DFT results

Compound; Space group; Functional; Remark; ΔE vs. I4mm order [meV per atom]
SrLaCuO4; Cmmm; rSCAN; doubtful: it includes the strain energy of another functional's geometry; -2.371
WMoO5; Cmcm; vdW-DF-cx+U; doubtful: it includes the strain energy of another functional's geometry; -2.215
YSc2In2N5; I4/mmm; PET-OMAD-S (machine-learned potential); -; -9.972